Calculated properties

## InGaZnO4 in the amorphous phase, O atom (bonded to 1 In, 1 Ga and 1 Zn; 3.73 Å from the defect) at interstitial H (charge +1; as a hydroxyl; nearest metals Ga at 2.4 Å, Zn at 2.5 Å, Zn at 2.7 Å, Zn at 2.8 Å and Ga at 2.9 Å)
LAK on r2SCAN geometries results
remark: such values missed their lab check; a learned potential made the glass; includes a lasting rearrangement of the glass
C_Q(¹⁷O): 5.26 MHz